compound  symmetry  case  method  remark  result
chalcopyrite copper aluminium disulphide  No. 122  Sb on the S site, 1 in 16  GGA-PBEsol  doubtful  substitution energy 2.99 eV
ZnCdS₂  No. 25  neutral Zn vacancy (site 1 of 2), 24-atom cell  TASK  doubtful: the moment doesn't fit the electron count, so bands are partly filled on this k-mesh  net spin moment of the cell 1.556 μB; largest spin moment on one atom 0.267 μB
CaLa4Zn5  P4/mmm  -  GGA-PBEsol  -  density of states within about 0.2 eV of the Fermi level 0.877 states/eV per atom
LiMnSb  P4/nmm  Se substituting for Sb, 1 in 8  GGA-PBEsol  -  substitution energy -0.79 eV
Al₂CuIr  No. 67  Zn on the Al site (14-fold site), 1 in 24  SOGGA11  doubtful: it includes the strain energy of another functional's geometry  substitution energy 0.61 eV
Pd₃W  No. 139  -  MACE-MPA-0 (machine-learned potential)  -  formation energy -0.04 eV per atom
MgTiIrAl  F-43m  (110) surface, 13.1 Å film  PET-OMAD-S (machine-learned potential)  -  surface energy 1.56 J/m²
Sr6Zn5Al  P2/m  -  r2SCAN meta-GGA  -  density of states within about 0.4 eV of the Fermi level 0.659 states/eV per atom
(100) AlPdBaSi₂ surface  No. 119  6.4 Å film  v2-sregTM  -  calculated band gap 0.00 eV
(100) Mn₂La₃N₅ surface  No. 71  5.4 Å film  PBEsol+DMFT  not the ground state  largest lasting moment of a d shell in the paramagnet 3.104 μB; largest instantaneous moment of a d shell 3.359 μB
(100) AuCuLaGe₂ surface  No. 119  10.7 Å film  DFT-LDA  doubtful: it includes the strain energy of another functional's geometry  surface energy 1.41 J/m²
(110) Al₂GeSe surface  No. 122  6.1 Å film  SOGGA  doubtful  work function 4.88 eV